DFT results

r²SCAN+rVV10 predicts that a P4mm BaTiO$_3$(001) ferroelectric capacitor with SrO-terminated SrRuO$_3$(001) top and bottom electrodes in short circuit (17 cation planes thick, ending in TiO2, at -0.6% biaxial strain, cubic perovskite SrRuO3 strained to fit the film, abrupt single-domain model, at the interface that the polarization points away from) (remark: not checked against measurements) has an areal density of contacts from the film's Ti to the electrode's O of 6.4 per nm², a shortest length of contacts from the film's Ti to the electrode's O of 2.01 Å, a mean length of contacts from the film's Ti to the electrode's O of 2.01 Å, an areal density of contacts from the film's O to the electrode's Sr of 25.7 per nm², a shortest length of contacts from the film's O to the electrode's Sr of 2.68 Å and a mean length of contacts from the film's O to the electrode's Sr of 2.68 Å.